Calculated properties

ωB97M-V//r²SCAN+rVV10 predicts that the ligand transfer O* + GeF4 → O-GeF3* + F*, which hands F to a top Zn atom (originally bonded to 3 O) on clean w-ZnO(10-10) (1.34 nm² supercell) (remark: not checked against measurements; a higher saddle may lie on the way; the saddle covers only a later part of the step) has a barrier height measured from the adsorbed state of 0.73 eV and a ΔETS (relative to the separated reactants) of -1.87 eV.
r²SCAN ΔSCF on r²SCAN+rVV10 geometries gives an S atom (in F2S; bonded to 2 F, and to 3 Co of the surface) of reacted SF4 (split into F2S (on Co) and 2 × F (on Co)) on clean Co(0001) surface (adsorbed at a surface density of 1.19 × 10¹⁴ per cm²) (remark: its lab check passed, but had no case like this; other products may be lower) a binding energy of the S 2p3/2 photoemission line (zero at the Fermi level, calibrated using one measured line) of 164.56 eV.
hybrid DFT (HSE06) gives an O_i-O_i pair in β-silicon nitride (spin state with total moment 0 μB for defect charge 0 and 1 μB for defect charge -1, metastable form of the defect at charge -1) (remark: a lower electronic state was found; such values missed their lab check) a relaxation energy in charge state 0, from the equilibrium geometry of charge state -1 of 1.35 eV, an electron–phonon coupling strength (Huang–Rhys factor) in charge state 0, from the geometry of charge state -1 of 31, an effective phonon energy ħΩ in charge state 0, along the 0/-1 configuration coordinate of 39 meV, a relaxation energy in charge state -1, from the equilibrium geometry of charge state 0 of 1.37 eV, an electron–phonon coupling strength (Huang–Rhys factor) in charge state -1, from the geometry of charge state 0 of 30 and an effective phonon energy ħΩ in charge state -1, along the 0/-1 configuration coordinate of 40 meV.
rev-vdW-DF2 gives the reaction Ru(cymene)(chd)* → Ru(cyclo[CH2CHCHCHCHCH])(cymene)* + H* on Ru(0001) precovered with 5.0 O per nm² (1.59 nm² cell, chd: 1,3-cyclohexadiene, cymene: p-cymene) (remark: this method missed its lab check on clean surfaces' barriers; any barrier to entering the layer is left out) an energy of the activated complex relative to the reactant in the gas phase of -0.63 eV.
ωB97M-V/C-PCM//B3LYP-D4 gives Mo-O bond breaking by HBr(aq) in MoO3 modeled as a MoO2(OH)-OMoO2OH cluster (pathway with the new ligand coordinating to the metal first, 3 additional explicit waters, preformed etchant complex at 1 mol/L) (remark: this method missed its lab check; the vibrations don't confirm a saddle; the metal has fewer neighbors than in many solids, so may react far more easily than its film; the metal may hold too few waters; ωB97M-V's barriers on metals are below measured ones; forms with a further bridge, which can be much lower, were left out) a Gibbs free energy barrier at 25 °C (largest rise from the reactants or any preceding minimum) of 48.2 kJ/mol and a decadic logarithm of the Eyring–Polanyi rate per bond in s⁻¹ at 25 °C with the pre-formed etchant complex at 1 mol dm⁻³ of 4.4.
CCSD(T)//ωB97X-D3(BJ) predicts that gaseous ZrCl3(OAc) (name: (acetato)trichlorozirconium) (remark: not checked against measurements) has an ionization energy without geometry relaxation of 11.40 eV, an IP_ad of 10.44 eV, a vertical electron affinity of 0.76 eV, an adiabatic electron affinity (AEA) of 1.26 eV and a negative-ion vertical detachment energy of 1.79 eV.
ωB97M-V/SMD//B3LYP-D4 gives TS1 for Zn–Te cleavage by HBr in the ZnTe cluster model Zn(OH)(H2O)2-TeH in aqueous solution (3 further explicit waters, etchant at 1 mol/L, its parts already together, a path on which the metal first binds the new group; at this point: Zn-Br forms) a Zn(central)–Te(leaving) Wiberg index of 0.47, a net atomic charge of the zinc centre from intrinsic atomic orbitals of 1.41 e, a partial charge on the leaving tellurium from intrinsic atomic orbital analysis of -0.65 e and a Wiberg bond index (WBI) for the incipient Zn–Br bond of 0.05.
rev-vdW-DF2 gives N2H4* → 2 NH2* on acac-precovered Ir(111) (3.1 acac/nm²) (1.61 nm² cell, acac: acetylacetonate) (remark: this method missed its lab check on clean surfaces' barriers; the layer has a lower arrangement that the search missed; the search may have missed a lower arrangement of the layer; the clean surface's cell may differ in width) an ETS(covered) − ETS(clean), both relative to the gas phase of 0.48 eV.
ωB97X-D3(BJ) gives the gas-phase insertion ReCl5 + SiF2 → Re(SiClF2)Cl4 a ΔrS(298 K, 1 bar) of -153.9 J/(mol K) and a ΣZPE(products) − ΣZPE(reactants) of 7.4 kJ/mol.
r²SCAN with semicore states predicts that an O atom (bonded to 2 Ga and 1 Zn at 1.84 to 2.07 Å) (the higher in coupling of 2 such) in amorphous ternary oxide containing gallium and zinc in a mole ratio of 2 to 1 (pristine structure from quench run 5) (remark: such values missed their lab check; a learned potential made the glass) has a ¹⁷O C_Q of 5.47 MHz.
r²SCAN+rVV10//rev-vdW-DF2 gives the reaction Cu(hfac)(cod)(g) + 3/2 [AlCl3]2(g) + 7/2 H2(g) → CuAl2(s) + Al(hfac)Cl2(g) + cod(g) + 7 HCl(g) (cod: 1,5-cyclooctadiene, hfac: hexafluoroacetylacetonate) (remark: this method missed its lab check, putting depositions too far uphill) an electronic reaction energy ΔEr of 6.90 eV, a reaction free energy ΔG(T = 200 °C, pi = 1 bar for each gas) of 4.64 eV, a reaction free energy ΔG(T = 300 °C, pi = 1 bar for each gas) of 4.18 eV and a reaction free energy ΔG(T = 400 °C, pi = 1 bar for each gas) of 3.73 eV.
optB86b-vdW on r²SCAN geometries gives Ti migration by the vacancy mechanism in RhSi in Pnma (on Rh's site, paired with a vacancy of Rh, axes b < a < c, rich limits set by the pure elements or spontaneous vacancies, ignoring other compounds) (remark: the same calculation in r2SCAN missed its lab check; an upper bound; diffusion in real samples may be far faster) an activation energy for diffusion including vacancy formation in the rhodium-rich limit of 5.40 eV and an activation energy for diffusion including vacancy formation in the silicon-rich limit of 3.83 eV.
r²SCAN on HSE06 geometries gives the point defect Fe_Hf in hafnium silicate in I41/amd (charge -2, spin 2, about D2d symmetry, nucleus: Si with 4 O at 1.60 to 1.64 Å, 3.6 Å from the atom with the most spin, mean of 4 alike) a net spin within the atom's Voronoi cell of 0.003 electrons.
RPBE//r²SCAN+rVV10 predicts that the ligand transfer F* + Zn(CH3)2 → CH3* + ZnF(CH3), which hands CH3 to a top Al atom (originally bonded to 2 O and 2 F) on fluorinated α-Al2O3 (0001) surface with an F coverage of 10.2 nm⁻² (1.37 nm² supercell) (remark: r2SCAN+rVV10 missed its lab check on barriers; a more strongly bound state lies off this path; the starting site has a lower form) has an effective barrier including desorption, defined as the largest rise from any state to a later state of 0.54 eV.
r²SCAN+rVV10 predicts that the reaction Y-O + HCl → Y-Cl + H-O of one molecule with one Y-O bond in non-crystalline Y2O3 (one typical site: 2.22 Å bond, attacked Y with 6 O neighbors, leaving O with 4 Y neighbors, angles to the bond 104°, 106° and 135°) (remark: a learned potential made the glass; other bonds change too; the molecule falls apart with no barrier; the attacked bond doesn't fully break; counted from a lower form of the glass) has a ZPE correction to the reaction energy (from the gas-phase molecule and pristine glass) of 0.16 eV.
harmonic transition-state theory on RPBE//rev-vdW-DF2 gives Rh(CH3C(O)CHC(CH2)O)* → Rh* + CH3C(O)CHC(CH2)O* on Rh(100) (remark: the barrier may be too low, as DFT didn't follow the whole path; an earlier saddle may be higher) a log10 of the forward rate constant in s⁻¹ at 200 °C of 1.2, a log10 of the forward rate constant in s⁻¹ at 300 °C of 3.2, a log10 of the forward rate constant in s⁻¹ at 400 °C of 4.6 and a log10 of the reverse rate coefficient in s⁻¹ per surface site at 300 °C, for unit coverages of the reacting species of 5.5.